formula; case; method; remark; result
silicon dangling bond backed by two Si and one Ge near the interface of SiO2 on Si0.5Ge0.5(001) biaxially strained to Si; 0.8 Å into the Si0.5Ge0.5 from interface 2, total charge 0, reaction: Si• + NH3 → Si-NH2 + H; r2SCAN+rVV10; "one path at one site in one model; the bonds that change differ from those named; the released atom ends up bonded, not free; not checked against measurements"; "E_TS − E(DB⁰) − E(NH3, gas) 0.99 eV; E_FS − E(DB⁰) − E(NH3, gas) 0.13 eV"
Ga DB backed by three N atoms near the interface of SiO2 with the polar faces of Al0.25Ga0.75N; 0.6 Å into the Al0.25Ga0.75N from interface 1, the metal face, (0001), of Al0.25Ga0.75N against SiO2, total charge 0, reaction: among the atoms of Ga• + NH3, a step that breaks N-H and forms Ga-H; r²SCAN; "one path at one site in one model; a more direct path may be much lower; not checked against measurements"; E_TS − E(DB⁰) − E(NH3, gas) 0.10 eV